Computed values

r²SCAN+rVV10 shifted to the HSE06 gap run on SnHgTlKTe4 in I222, #23 finished: theoretical onset above band gap = 0.13 eV, onset of direct absorption at 10 per μm = 1.86 eV, direct absorption at 589 nm = 20 per μm, efficiency of an ideal solar cell 0.5 μm thick by direct absorption = 28.4 %
r²SCAN shifted to the HSE06 gap run on LTON in I212121, #24 finished: theoretical onset above band gap = 0.03 eV, onset of direct absorption at 10 per μm = 2.94 eV, direct absorption at 589 nm = 0.00 per μm, efficiency of an ideal solar cell 0.5 μm thick by direct absorption = 15.9 %
r²SCAN shifted to the HSE06 gap run on NpRhAlO6 in P42nm, #102 finished: theoretical onset above band gap = 0.16 eV, onset of direct absorption at 10 per μm = 3.02 eV, direct absorption at 589 nm = 0.00 per μm, efficiency of an ideal solar cell 0.5 μm thick by direct absorption = 12.1 %
r²SCAN shifted to the HSE06 gap run on MgPbTeO6 in P-31c, #163 finished: theoretical onset above band gap = 0.23 eV, onset of direct absorption at 10 per μm = 3.70 eV, direct absorption at 589 nm = 1.9 per μm, efficiency of an ideal solar cell 0.5 μm thick by direct absorption = 19.8 %
r²SCAN+rVV10 shifted to the HSE06 gap run on PuLaO2Br2 in P4mm, #99 finished: theoretical onset above band gap = 0.06 eV, onset of direct absorption at 10 per μm = 5.75 eV, direct absorption at 589 nm = 0.00 per μm, efficiency of an ideal solar cell 0.5 μm thick by direct absorption = 7.6 %
r²SCAN+U shifted to the HSE06 gap run on TaEu2CeO6 in P21/c, #14 finished: theoretical onset above band gap = 0.06 eV, onset of direct absorption at 10 per μm = 2.38 eV, direct absorption at 589 nm = 0.00 per μm, efficiency of an ideal solar cell 0.5 μm thick by direct absorption = 18.0 %
r²SCAN+rVV10 shifted to the HSE06 gap run on gold(II) fluoride in Cmce, #64 finished: theoretical onset above band gap = 0.28 eV, onset of direct absorption at 10 per μm = 2.51 eV, direct absorption at 589 nm = 0.00 per μm, efficiency of an ideal solar cell 0.5 μm thick by direct absorption = 11.0 %
r²SCAN+rVV10 shifted to the HSE06 gap run on RbVSe2 in Fddd finished: theoretical onset above band gap = 0.00 eV, onset of direct absorption at 10 per μm = 1.89 eV, direct absorption at 589 nm = 30 per μm, efficiency of an ideal solar cell 0.5 μm thick by direct absorption = 25.5 %
r²SCAN+rVV10 shifted to the HSE06 gap run on SrSb2S4 in Cc, #9 finished: theoretical onset above band gap = 0.16 eV, onset of direct absorption at 10 per μm = 2.69 eV, direct absorption at 589 nm = 0.00 per μm, efficiency of an ideal solar cell 0.5 μm thick by direct absorption = 12.7 %
r²SCAN shifted to the HSE06 gap run on InBiSrBaO6 in P42/nnm, #134 finished: theoretical onset above band gap = 0.51 eV, onset of direct absorption at 10 per μm = 2.75 eV, direct absorption at 589 nm = 0.059 per μm, efficiency of an ideal solar cell 0.5 μm thick by direct absorption = 13.6 %
r²SCAN shifted to the HSE06 gap+SOC run on LiLaPaN3 in Cmcm finished: theoretical onset above band gap = 0.68 eV, onset of direct absorption at 10 per μm = 3.27 eV, direct absorption at 589 nm = 0.00 per μm, efficiency of an ideal solar cell 0.5 μm thick by direct absorption = 9.2 %
r²SCAN+rVV10 shifted to the HSE06 gap run on Sr8AuAs5 in I-4 finished: theoretical onset above band gap = 0.17 eV, onset of direct absorption at 10 per μm = 1.65 eV, direct absorption at 589 nm = 26 per μm, efficiency of an ideal solar cell 0.5 μm thick by direct absorption = 26.3 %
r²SCAN shifted to the HSE06 gap run on Rb3LaO3 in Imma finished: theoretical onset above band gap = 0.91 eV, onset of direct absorption at 10 per μm = 4.28 eV, direct absorption at 589 nm = 0.00 per μm, efficiency of an ideal solar cell 0.5 μm thick by direct absorption = 3.6 %
r²SCAN shifted to the HSE06 gap run on Zn2BaAs2 in P-3m1, #164 finished: theoretical onset above band gap = 0.61 eV, onset of direct absorption at 10 per μm = 2.18 eV, direct absorption at 589 nm = 7.7 per μm, efficiency of an ideal solar cell 0.5 μm thick by direct absorption = 18.7 %
r²SCAN shifted to the HSE06 gap run on SrAu2O2 in I41/amd finished: theoretical onset above band gap = 0.04 eV, onset of direct absorption at 10 per μm = 2.84 eV, direct absorption at 589 nm = 0.00 per μm, efficiency of an ideal solar cell 0.5 μm thick by direct absorption = 16.7 %
r²SCAN+rVV10 shifted to the HSE06 gap run on Au2K3RbSb2 in Pm, #6 finished: theoretical onset above band gap = 0.43 eV, onset of direct absorption at 10 per μm = 2.36 eV, direct absorption at 589 nm = 1.9 per μm, efficiency of an ideal solar cell 0.5 μm thick by direct absorption = 20.7 %
r²SCAN+rVV10 shifted to the HSE06 gap run on C22H13ClN2 in P-1, #2 finished: theoretical onset above band gap = 0.09 eV, onset of direct absorption at 10 per μm = 3.04 eV, direct absorption at 589 nm = 0.00 per μm, efficiency of an ideal solar cell 0.5 μm thick by direct absorption = 6.3 %
r²SCAN+rVV10 shifted to the HSE06 gap run on TiPuK2Te4 in P2/m, #10 finished: theoretical onset above band gap = 0.45 eV, onset of direct absorption at 10 per μm = 1.65 eV, direct absorption at 589 nm = 15 per μm, efficiency of an ideal solar cell 0.5 μm thick by direct absorption = 19.3 %
r²SCAN+rVV10 shifted to the HSE06 gap run on Sr2CaP4 in Fdd2 finished: theoretical onset above band gap = 0.28 eV, onset of direct absorption at 10 per μm = 1.98 eV, direct absorption at 589 nm = 17 per μm, efficiency of an ideal solar cell 0.5 μm thick by direct absorption = 23.1 %
r²SCAN+U shifted to the HSE06 gap run on CoCdPbO4 in Imma, #74 finished: theoretical onset above band gap = 0.56 eV, onset of direct absorption at 10 per μm = 2.62 eV, direct absorption at 589 nm = 2.1 per μm, efficiency of an ideal solar cell 0.5 μm thick by direct absorption = 16.4 %
r²SCAN+rVV10 shifted to the HSE06 gap run on RaLi3Sb2 in C2/m, #12 finished: theoretical onset above band gap = 0.67 eV, onset of direct absorption at 10 per μm = 1.90 eV, direct absorption at 589 nm = 11 per μm, efficiency of an ideal solar cell 0.5 μm thick by direct absorption = 8.7 %
r²SCAN shifted to the HSE06 gap run on BeAsH in Pmc21, #26 finished: theoretical onset above band gap = 1.34 eV, onset of direct absorption at 10 per μm = 3.32 eV, direct absorption at 589 nm = 0.80 per μm, efficiency of an ideal solar cell 0.5 μm thick by direct absorption = 6.3 %
r²SCAN+rVV10 shifted to the HSE06 gap run on NbSr3As3O in Pnma, #62 finished: theoretical onset above band gap = 0.17 eV, onset of direct absorption at 10 per μm = 2.14 eV, direct absorption at 589 nm = 6.4 per μm, efficiency of an ideal solar cell 0.5 μm thick by direct absorption = 23.2 %
r²SCAN shifted to the HSE06 gap run on BiMg2H in Pnma, #62 finished: theoretical onset above band gap = 0.36 eV, onset of direct absorption at 10 per μm = 2.01 eV, direct absorption at 589 nm = 13 per μm, efficiency of an ideal solar cell 0.5 μm thick by direct absorption = 22.2 %